MgGa₂SnAs₄ (magnesium gallium tin arsenide) (space group No. 121) was studied in HSEsol, where its formation energy equals -0.39 eV/atom.

Within r2SCAN, Lu₃AlN₂ (lutetium aluminum nitride) (space group No. 194) is found to have a formation energy of -1.44 eV/atom.

CaCd₃O₄ (calcium cadmium oxide) (space group No. 65) was studied in r2SCAN, where its formation energy equals -1.75 eV/atom.

Ti₄NbC₄ (titanium niobium carbide) (space group No. 87) was studied in r2SCAN, where its formation energy equals -0.88 eV/atom.

chalcopyrite CdSnAs2 (space group I-42d) was studied in r2SCAN+rVV10, where its formation energy equals -0.18 eV/atom. Experiment gives CdSnAs2 (I-42d) a formation enthalpy of -60.7 kJ/mol.

Within vdW-DF-cx, La₂MgSb₄ (lanthanum magnesium antimonide) (space group No. 115) (NM calculation) is found to have a formation energy of -0.85 eV/atom.

Within HSE06, MgZnO2 (space group Pmc21) is found to have a formation energy of -2.13 eV/atom.

BaZnF₄ (barium zinc fluoride) (space group No. 36) was studied in r2SCAN+rVV10, where its formation energy equals -3.45 eV/atom.

Within r2SCAN, YNiB₄ (yttrium nickel boride) (space group No. 139) is found to have a formation energy of -0.64 eV/atom.

Within r2SCAN, the Ti-Nb-Mo compound Ti₂Nb₃Mo₄ (space group No. 139) is found to have a formation energy of -0.07 eV/atom.

Within r2SCAN+D4, Y₄As₃ (yttrium arsenide) (space group No. 220) is found to have a formation energy of -1.47 eV/atom.

the Sr-Ca-Al compound Sr₄CaAl₉ (space group No. 166) was studied in r2SCAN, where its formation energy equals -0.28 eV/atom.

Within r2SCAN, Zr₂Al₃C₄ (zirconium aluminum carbide) (space group No. 194) is found to have a formation energy of -0.61 eV/atom.

Within r2SCAN, Mg3Ag4 (space group I4/mmm) is found to have a formation energy of -0.18 eV/atom.

Within r2SCAN, InGeTe3 (space group R-3) is found to have a formation energy of -0.28 eV/atom.

Within revTPSS, the Zr-Co-In compound Zr₂Co₂In (space group No. 127) is found to have a formation energy of -0.36 eV/atom.

Within r2SCAN+rVV10, NaLi2ErI6 (space group C2) is found to have a formation energy of -1.48 eV/atom.

Within r2SCAN, CsNa₂BN₂ (space group No. 139) is found to have a formation energy of -0.64 eV/atom.

Within r2SCAN, skutterudite IrP3 (space group Im-3) is found to have a formation energy of -0.75 eV/atom.

Within HSE06, Mg₂CdO₃ (magnesium cadmium oxide) (space group No. 164) is found to have a formation energy of -2.16 eV/atom.

Zr₄SiC₃ (space group No. 194) was studied in r2SCAN, where its formation energy equals -0.94 eV/atom.

Within r2SCAN, CaGaO(BO3) (space group Ccc2) is found to have a formation energy of -2.71 eV/atom.

Hg₄BeS₅ (mercury beryllium sulfide) (space group No. 82) was studied in r2SCAN+rVV10, where its formation energy equals -0.39 eV/atom.

L21 Fe₂MnSi was studied in r2SCAN, where its formation energy equals -0.18 eV/atom.